Calculated properties

When Si substituting for C in Hf3NbCN2 [I4mm] (1 in 5) is calculated with PBEsol, the density of states within about 0.4 eV of the Fermi energy is 0.440 states/eV per atom.
When Ag substituting for Co in Co2FeAl [Fm-3m] (6.25% Ag) is calculated with PBEsol, the density of states within about 0.4 eV of the Fermi energy is 0.524 states/eV per atom, the spin polarization P close to the Fermi level is -20.96 %, the net spin magnetisation per cell is 39.1 Bohr magnetons and the max. atomic spin moment m$_s$ is 2.750 Bohr magnetons.
We ran r2SCAN+rVV10 on Y$_2$Rh$_3$Au [R-3m] and found that its density of states within about 0.4 eV of the Fermi energy is 0.730 states/eV per atom.
We ran HSE06 on SrCa$_2$Au [P4/mmm] and found that its density of states within about 0.4 eV of the Fermi energy is 0.737 states/eV per atom.
We ran r²SCAN on Mg$_\text{In}$ in BaAuIn$_2$Ge [I4mm] (1 in 10) and found that its density of states within about 0.4 eV of the Fermi energy is 0.329 states/eV per atom.
We ran r2SCAN+SOC on Au$_\text{i}$ (q = 0) in trigonal barium disilicide [P-3m1] (27-atom cell) and found that its density of states within about 0.4 eV of the Fermi energy is 0.267 states/eV per atom.
When Ta$_7$PbW$_8$ [C2/m] (close pair) is calculated with PBEsol, the density of states within about 0.4 eV of the Fermi energy is 0.623 states/eV per atom and the pairwise interaction energy ΔE$_{int}$ (positive = repulsive) is -0.260 eV.
We ran r²SCAN on In$_\text{Mo}$ in ZrNbMoN$_3$ [P-3m1] (1 in 8) and found that its density of states within about 0.4 eV of the Fermi energy is 0.388 states/eV per atom.
We ran PBEsol on v$_\text{Bi}$ (q = 0) in La$_2$Pd$_2$Bi [P4/mbm] (30-atom cell) and found that its density of states within about 0.4 eV of the Fermi energy is 0.597 states/eV per atom.
We ran r2SCAN+SOC on a neutral N-on-Ga antisite in Sr2RuGaN [P4/mmm] (30-atom cell) and found that its density of states within about 0.4 eV of the Fermi energy is 0.500 states/eV per atom.
We ran r²SCAN on Sr$_\text{Ca}$ in CaYPd$_6$ [P4/mmm] (1 in 4) and found that its density of states within about 0.4 eV of the Fermi energy is 0.643 states/eV per atom.
We ran LDA on Zn$_\text{In}$ in InSn [Pmmn] (25% Zn) and found that its density of states within about 0.4 eV of the Fermi energy is 0.467 states/eV per atom.
We ran optB88-vdW on Cd$_\text{Ni}$ in FePt$_2$Ni [P4/mmm] (12.5% Cd) and found that its density of states within about 0.4 eV of the Fermi energy is 1.007 states/eV per atom, its spin polarization P close to the Fermi level is -54.27 %, its net spin magnetisation per cell is 36.15 Bohr magnetons and its max. atomic spin moment m$_s$ is 3.105 Bohr magnetons.
We ran HSE06 on Hf$_\text{Ti}$ in ScTi$_2$Al$_4$ [I4/mmm] (1 in 8) and found that its density of states within about 0.4 eV of the Fermi energy is 0.612 states/eV per atom.
We ran PBEsol on a neutral Pt-on-Pd antisite (site 1 of 2) in PtPd3Te8 [C2/m] (36-atom cell) and found that its density of states within about 0.4 eV of the Fermi energy is 0.439 states/eV per atom.
When Ga$_\text{Sn}$ (site 4 of 6) in AuCuInSn$_3$ [P3m1] (1 in 18) is calculated with LDA, the density of states within about 0.4 eV of the Fermi energy is 0.387 states/eV per atom.
When Hg substituting for Ga in Fe6IrGa [R-3m] (1 in 4) is calculated with r²SCAN, the density of states within about 0.4 eV of the Fermi energy is 0.495 states/eV per atom, the spin polarization P close to the Fermi level is -26.38 %, the net spin magnetisation per cell is 67.98 Bohr magnetons and the max. atomic spin moment m$_s$ is 2.921 Bohr magnetons.
We ran HSE06 on CoAl5 [I4/mcm] and found that its density of states within about 0.4 eV of the Fermi energy is 0.245 states/eV per atom.
We ran LDA on a neutral W vacancy in WVS3Se [Imm2] (24-atom cell) and found that its density of states within about 0.4 eV of the Fermi energy is 0.536 states/eV per atom, its spin polarization P close to the Fermi level is -3.16 %, its net spin magnetisation per cell is 2.041 Bohr magnetons and its max. atomic spin moment m$_s$ is 0.509 Bohr magnetons.
When Cd$_\text{Ti}$ in L12 titanium trialuminide (25% Cd) is calculated with r2SCAN-L, the density of states within about 0.4 eV of the Fermi energy is 0.466 states/eV per atom.
When Pd$_\text{Pt}$ in L12 Pt$_3$Al (1 in 24) is calculated with HSE06, the density of states within about 0.4 eV of the Fermi energy is 0.502 states/eV per atom.
We ran PBEsol on v$_\text{Sc}$ (q = 0) in ScRhAu$_2$ [P4/mmm] (32-atom cell) and found that its density of states within about 0.4 eV of the Fermi energy is 0.375 states/eV per atom.
When A15 V$_3$Al is calculated with PBEsol, the density of states within about 0.4 eV of the Fermi energy is 1.477 states/eV per atom, the spin polarization P close to the Fermi level is -3.18 % and the max. atomic spin moment m$_s$ is 0.138 Bohr magnetons.
We ran PBEsol on v$_\text{Ta}$ (q = 0) in TaMo$_2$ [I4/mmm] (27-atom cell) and found that its density of states within about 0.4 eV of the Fermi energy is 0.654 states/eV per atom.